crystal; symmetry; functional; remark; energy of formation [eV/atom]; observed
SrCaPb2TeSe3; Pm; GGA-PBEsol; -; -1.19; -
tetragonal Sr2Pt2InSi; P4mm, no. 99; rev-vdW-DF2; -; -0.65; -
rhombohedral AgTaF6; R-3m, no. 166; GGA-PBEsol; -; -2.65; -
BaCaPdGa; R3m; HSE; doubtful: it includes the strain energy of another functional's geometry; -0.58; -
monoclinic BaLaAuTe3; P21/m, no. 11; PET-OMAD-S (machine-learned potential); doubtful: this method may have relaxed the cell to another structure than the given one; -1.20; -
tetragonal MoVC; I-42d, no. 122; optB88-vdW; doubtful: it includes the strain energy of another functional's geometry; -0.29; -
BaSc2As2; I4/mmm; PET-MAD-S 1.6 (machine-learned potential); -; -1.24; -
MgCd5S3Se3; P3m1; MS2; doubtful: it includes the strain energy of another functional's geometry; -0.73; -
trigonal RhNiCu; P3m1, no. 156; optB88-vdW; -; 0.06; -
CrB-type VB; -; PET-OMAD-S (machine-learned potential); -; -0.90; formation enthalpy -138.49 kJ/mol (298 K)
cubic ScWV4; F-43m, no. 216; PET-OMAD-S (machine-learned potential); -; 0.09; -
rhombohedral ordered Hg0.5Zn0.5S; R3m, no. 160; r²SCAN; -; -0.57; -
cubic Cd2Si; Fm-3m, no. 225; vdW-DF-C09; -; 0.23; -
trigonal Ga3AlAs2Sb2; P3m1, no. 156; LDA; -; -0.24; -
cubic LiRh2In; Fm-3m, no. 225; HSE; -; -0.45; -
tetragonal Sc3Ag2Zn; P4/mmm, no. 123; MS-PBEl; -; -0.39; -
MnCo2Ga3; P4/mmm; LDA; doubtful: it includes the strain energy of another functional's geometry; -0.25; -
trigonal CsZnSbBr6; P312, no. 149; SCAN+rVV10; -; -1.21; -
orthorhombic ordered Hf0.5Zr0.5B2; Immm, no. 71; HSE; -; -1.10; -
monoclinic WP2; C2/m, no. 12; BEEF-vdW; -; -0.33; -
monoclinic MgV2S4O2; Cm, no. 8; r²SCAN; -; -1.41; -
MgLi2TiSe4; I-4; r²SCAN; -; -1.35; -
cubic Zr4C3N; Pm-3m, no. 221; GGA-PBEsol; -; -1.22; -
monoclinic Pb6S3Se2Te; C2/m, no. 12; HSE; doubtful: it includes the strain energy of another functional's geometry; -0.55; -